First-principles data

With PET-OMat-S+D3(BJ) (machine-learned potential), we obtain for a neutral nitrogen monovacancy (VN) (site 1 of 2) in phenacite-type Ge$_{3}$N$_{4}$ (28-atom cell, Ge-rich) a defect formation energy of 2.2 eV.

With MACE-MPA-0 (machine-learned potential), we obtain for a neutral tin monovacancy (VSn) in Heusler LiAg$_{2}$Sn (32-atom cell, from the pure elements) a defect formation energy of 1.3 eV.

Calculations on a neutral sulfur monovacancy (VS) in tungstenite (WS$_{2}$) in P6$_{3}$/mmc (24-atom cell, S-rich) with SevenNet-0 (machine-learned potential) (remark: doubtful: it includes the strain energy of another functional's geometry) yield a defect formation energy of 3.0 eV.

With GGA-PBE, we obtain for a neutral Nb interstitial in TiNb3Al2C2 in P3m1 (32-atom cell, from the pure elements) a defect formation energy of 3.5 eV.

Calculations on a neutral Cl vacancy (6-fold site) in Suzuki-type Li6MgCl8 in Fm-3m (30-atom cell, from the pure elements) with PBE+D3 (remark: doubtful: it includes the strain energy of another functional's geometry) yield a defect formation energy of 4.8 eV.

Calculations on a neutral Zr vacancy (next to 5 C and 1 N) in Zr2CN in P4/mmm (48-atom cell, from the pure elements) with PET-MAD-S 1.6 (machine-learned potential) yield a defect formation energy of 7.3 eV.

With optB86b-vdW, we obtain for a neutral native sulfur interstitial (S$_\text{i}$) in trigonal HfSSe in P3m1 (27-atom cell, from the pure elements) (remark: doubtful: it includes the strain energy of another functional's geometry) a defect formation energy of 1.6 eV.

Calculations on neutral interstitial copper (Cu$_\text{i}$) in Zn$_{2}$SiO$_{4}$-II (28-atom cell, from the pure elements) with MS2 (remark: doubtful: it includes the strain energy of another functional's geometry) yield a defect formation energy of 3.7 eV.

With LDA, we obtain for neutral interstitial lithium (Li$_\text{i}$) in orthorhombic YAlO$_{3}$ in Imma (40-atom cell, from the pure elements) (remark: doubtful: it includes the strain energy of another functional's geometry) a defect formation energy of 3.5 eV.

With LDA, we obtain for a neutral tellurium monovacancy (VTe) (next to 3 Ge) in a sheet of GeSb$_{2}$SeTe$_{3}$ (28-atom cell, from the pure elements) (remark: doubtful) a defect formation energy of 1.7 eV.

Calculations on a neutral germanium-on-silicon antisite (GeSi) (site 2 of 3) in rhombohedral GeSi$_{7}$ in R3 (32-atom cell, Ge-rich) with GGA-PBEsol yield a defect formation energy of 0.2 eV.

With GGA-PBEsol, we obtain for a neutral Zr vacancy in Zr2CuSe4 in I41/amd (28-atom cell, from the pure elements) a defect formation energy of 3.6 eV.

Calculations on a neutral Ca-on-Sr antisite in SrCaSi in Pnma (24-atom cell, from the pure elements) with revTPSS (remark: doubtful: it includes the strain energy of another functional's geometry) yield a defect formation energy of 0.1 eV.

With GGA-PBE, we obtain for a neutral silicon monovacancy (VSi) (site 3 of 3) in rhombohedral Ge$_{7}$Si$_{3}$ in R3m (30-atom cell, Ge-rich) (remark: doubtful: it includes the strain energy of another functional's geometry) a defect formation energy of 2.2 eV.

Calculations on a neutral phosphorus monovacancy (VP) in monoclinic MgTi$_{2}$P$_{2}$O$_{10}$ in P2$_{1}$/c (30-atom cell, from the pure elements) with SevenNet-l3i5+D3(BJ) (machine-learned potential) yield a defect formation energy of 12.6 eV.

Calculations on a neutral oxygen monovacancy (VO) in α-NaAlO$_{2}$ in R-3m (under +1.2% of biaxial strain in the (0001) plane (on the ordered crystal's own axes), 28-atom cell, from the pure elements) with PBE+rVV10L (remark: doubtful: it includes the strain energy of another functional's geometry) yield a defect formation energy of 6.7 eV.